Simulation summary

Formula, Method, Remark, Rate per path of hopping along the step's foot (25 °C) [s⁻¹], Rate per path of hopping along the step's foot (100 °C) [s⁻¹], Rate per path of hopping along the step's foot (250 °C) [s⁻¹], Rate per path of hopping along the step's foot (400 °C) [s⁻¹]
"single nickel adatom at the B-type step edge, with its triangular microfacet, on palladium (111)", transition-state theory on PBEsol, the same calculation in r2SCAN+rVV10 missed its lab check on barriers, 520000, 1.1e+07, 3.8e+08, 2.7e+09